compound	space group	method	result
monoclinic sodium cerium protactinium selenide Na₃CePa₂Se₆	C2/m	r2SCAN+rVV10	Ce-projected spin moment magnitude from a calculation with spin-orbit coupling 1.15 μB; Pa-projected spin moment magnitude from a calculation with spin-orbit coupling 1.20 μB
Rb2HfBr4Cl2	C2/m	r2SCAN+rVV10 shifted to the HSE06 gap	absorption threshold for vertical transitions at α = 1 μm⁻¹ 4.60 eV; computed absorption edge offset above Eg 0.24 eV; absorption threshold for vertical transitions at α = 10 μm⁻¹ 4.74 eV; α_direct at λ = 589 nm 0.00 per μm; ideal solar cell efficiency for a 0.5 μm thick absorber with direct absorption only 0.0 %
tetragonal intermetallic Y₃Mg₂Ag	P4/mmm	r²SCAN	CIELAB lightness 77; color coordinate a* -1; b* (CIELAB color) 4; C* 4
orthorhombic intermetallic MgPt₂Cu	Cmmm	r²SCAN	ε″ (interband, 3 eV) 12; ε″ (interband, 5 eV) 5.9
monoclinic UB₄O₈	C2/c	r2SCAN+U	elastic tensor component C11 353 GPa; elastic tensor component C12 82.3 GPa; elastic tensor component C13 128 GPa; elastic tensor component C22 342 GPa; elastic tensor component C23 61.5 GPa; elastic tensor component C33 287 GPa
triclinic lutetium magnesium chromium oxide Lu₂MgCrO₆	P1̄	r2SCAN+U shifted to the HSE06 gap	principal index of refraction at λ = 589 nm with vibration direction 41° from c 2.08; index of refraction at 40° to the b-axis for a wavelength of 589 nm 2.25; refractive index n at 47° from [100] (λ = 589 nm) 2.38
monoclinic RbUSe₂Cl	P2₁/m	r2SCAN+rVV10	formation energy per atom -1.78 eV/atom
cubic yttrium gallium selenide Y₄GaSe₃	Pm3̄m	r²SCAN	plasma energy 3.29 eV; Fermi-surface rms average of vF 5.77 ×10⁵ m/s; figure of merit ρ0λ 29.9 ×10⁻¹⁶ Ω m²
monoclinic Tl₂OsBr₄F₂	C2/m	r2SCAN+rVV10	energy above the ground-state hull 23 meV per atom; cohesive energy 3.39 eV/atom; crystallographic density Dx 6.98 g/cm³; formation energy per atom including spin-orbit coupling -1.020 eV/atom
Nd2Bi	I4/mmm	r2SCAN+rVV10	shear modulus of elasticity 32.8 GPa; modulus of elasticity in tension 82.8 GPa; lateral contraction ratio ν 0.26; crystallographic density Dx 8.69 g/cm³; incompressibility K 58.0 GPa; universal anisotropy index A^U 0.39
orthorhombic intermetallic La₂Fe₉Al	Cmmm	r²SCAN	magnetic moment 1.74 μB per atom
monoclinic potassium scandium bromide K₃ScBr₆	P2₁/c	r2SCAN+rVV10	formation energy per atom -1.99 eV/atom